We ran r²SCAN+rVV10 on a Si atom (in C4H11OSi; bonded to O and 2 C, and to O of the surface) of the adsorbed product of the step O-H* + SiMe3(OEt) → O-SiMe2(OEt)* + CH4 on amorphous SiO2 with 4.1 OH groups/nm² (coverage 0.69 per nm²) (remark: one small patch, and a learned potential made the glass; the surface is metastable, as it has a lower form; the product may have lower forms) and found that its bond length Si-O is 1.66 Å, its shortest bond length Si-C is 1.84 Å, its longest bond length Si-C is 1.85 Å, its bond length Si-O (to the surface) is 1.65 Å and its height above the adsorbate-free surface's top heavy atom is 0.8 Å.
When a surface Si atom (bonded to O and 2 Si, and to O of the adsorbate; 1.4 Å below the adsorbate-free surface's top heavy atom) beside reacted EtCOOH (inserted into a surface Si-Si bond) on Si(100)-(2×1) slab with one OH at the same end of every dimer in a row and one H at the opposite end (coverage 0.85 per nm²) is calculated with r²SCAN+rVV10 (remark: other products may be lower), the bond length Si-O is 1.65 Å, the shortest bond length Si-Si is 2.34 Å, the longest bond length Si-Si is 2.37 Å and the bond length Si-O (to the adsorbate) is 1.66 Å.